Computed values

RuRh2In3 (I4/mmm), I4/mmm-ordered, unlike-pair fraction 67% | r²SCAN | volume: 16 Å³ per atom